DFT results

rhombohedral LAO (space group R3̄c), vacancy–Hf complex (Va_O–Hf_Al)
functional: hybrid DFT (HSE06)
magnetic moment (q = 0): 1 μ_B
magnetic moment (q = -1): 2 μ_B

CuZnO₃H₃Cl (space group P2₁/m), at 300 K
functional: r²SCAN+rVV10
phonon thermal conductivity along the a axis: 4.9 W/m-K
lattice thermal conductivity κ_l in the c direction: 1.9 W/m-K